Computed values

formula  symmetry  system  method  remark  result
TiNb2Mo4Al  C2/m  -  GGA-PBEsol  doubtful: the average over energy may be far from the value at the Fermi level itself, and can even change the other way  density of states N(E) averaged over approximately EF ± 0.4 eV 0.952 states/eV per atom
BrClZr  -  Se(Cl) in a sheet, with 25% selenium  HISS  doubtful  calculated largest spacing between adjacent energy levels near the Fermi level 0.798 eV